Formula; Case; Theory; Remark; Migration barrier [eV]; Migration volume (positive if pressure raises the barrier) [Å³]; Slope of the migration barrier with tensile biaxial strain in the (001) plane [meV/%]; Slope of the migration barrier with tensile strain under uniaxial stress along [100] [meV/%]
rocksalt titanium(III) nitride; interstitial O diffusion, path: the lowest for long-range travel; RPBE; not checked against measurements; 1.08; 0.9; -22; -9